Calculated properties

Compound; Symmetry; System; Functional; Remark; Isotropic HFCC of magnesium-25 [MHz]; Magnesium-25 anisotropic HFCC b defined by A∥ = a_iso + 2b [MHz]
rutile SnO2; P42/mnm; Mg on Sn's site, charge 0, spin 1, about C2v symmetry, nucleus: Mg with 6 O at 2.01 to 2.22 Å, part of the defect, 2.22 Å from the atom with the most spin; r2SCAN on HSE06 geometries; the isotropic part lacks core polarization; 1.45; 0.08
diamond cubic silicon; Fd-3m; Mg substitutional, charge 0, spin 1, about C3v symmetry, nucleus: Mg with 4 Si at 2.49 to 2.61 Å, part of the defect, 2.58 Å from the atom with the most spin; r2SCAN on HSE06 geometries; the isotropic part lacks core polarization; 0.27; 1.43
low quartz (silica); -; complex of a C-for-O substitution and a Mg-for-Si substitution, charge -1, spin 1/2, about C1 symmetry, nucleus: Mg with 3 O at 1.85 to 2.41 Å and 1 C at 2.06 Å, part of the defect, 2.06 Å from the atom with the most spin; HSE; the isotropic part lacks core polarization; 8.44; -0.33
β-silicon nitride; -; complex of a Mg-for-Si substitution and a N-site vacancy, charge 0, spin 1/2, on the N site with 3 Si at a mean 1.73 Å, about Cs symmetry, nucleus: Mg with 3 N at 1.93 to 1.94 Å, part of the defect, 3.2 Å from the atom with the most spin; PBEsol on HSE06 geometries; "this charge is never the stable one; the isotropic part lacks core polarization"; -9.52; -1.40
periclase (magnesium oxide); -; Mg-site vacancy, charge +1, spin 3/2, about C2v symmetry, nucleus: Mg with 6 O at 2.01 to 2.23 Å, 2.23 Å from the atom with the most spin, mean of 3 alike; DD-PBE0 on HSE06 geometries; "HSE06, which gave the structure, may spread the hole too far; the isotropic part lacks core polarization"; 1.79; -0.31
monoclinic hafnium oxide; -; complex of a Mg-for-Hf substitution and a N-for-O substitution, charge +2, spin 1/2, on the O site with 3 Hf at a mean 2.08 Å, about C1 symmetry, nucleus: Mg with 4 O at 1.93 to 2.02 Å and 1 N at 2.03 Å, part of the defect, 2.03 Å from the atom with the most spin; HSE; the isotropic part lacks core polarization; -12.2; -1.59
α-alumina; R-3c; Mg-for-Al substitution, charge 0, spin 1/2, about C1 symmetry, nucleus: Mg with 6 O at 1.90 to 2.34 Å, part of the defect, 2.34 Å from the atom with the most spin; r2SCAN on HSE06 geometries; the isotropic part lacks core polarization; 1.96; -0.31
4H-silicon carbide; P6_3mc; complex of a Mg-for-Si substitution and H in an interstitial position, 4H polytype, charge 0, spin 1/2, on the quasi-cubic site of Si, about C1 symmetry, nucleus: Mg with 1 H at 1.75 Å and 5 C at 2.00 to 2.60 Å, part of the defect, 2.07 Å from the atom with the most spin; HSE; "rough, as it's sensitive to the k-mesh; the isotropic part lacks core polarization"; 6.98; -4.04
bixbyite indium oxide; Ia-3; Mg-for-In substitution, charge +1, spin 1, on the In site with 6 O at a mean 2.19 Å, about C1 symmetry, nucleus: Mg with 6 O at 2.06 to 2.20 Å, part of the defect, 2.2 Å from the atom with the most spin; r2SCAN on HSE06 geometries; "a lower, rearranged state exists; the isotropic part lacks core polarization"; 2.79; 0.06
IGZO; P2/m; complex of a Mg-for-Zn substitution and a Zn-site vacancy, Ga and Zn ordered in rows, charge -1, spin 1/2, about C1 symmetry, nucleus: Mg with 5 O at 1.98 to 2.09 Å, part of the defect, 4.02 Å from the atom with the most spin; DD-PBE0 on HSE06 geometries; "this charge is never the stable one; the isotropic part lacks core polarization"; 0.02; -0.06
HZO; Pc; Mg-for-Hf substitution, polar orthorhombic phase, Hf and Zr in alternate (001) planes, charge -1, spin 1/2, about C1 symmetry, nucleus: Mg with 6 O at 2.10 to 2.21 Å, part of the defect, 2.11 Å from the atom with the most spin; PBEsol on HSE06 geometries; the isotropic part lacks core polarization; 2.53; -0.18
rutile (titanium dioxide); -; Mg-for-Ti substitution, charge -1, spin 1/2, about Cs symmetry, nucleus: Mg with 6 O at 2.03 to 2.08 Å, part of the defect, 2.08 Å from the atom with the most spin; r2SCAN on HSE06 geometries; "this charge is never the stable one; the isotropic part lacks core polarization"; 2.17; -0.22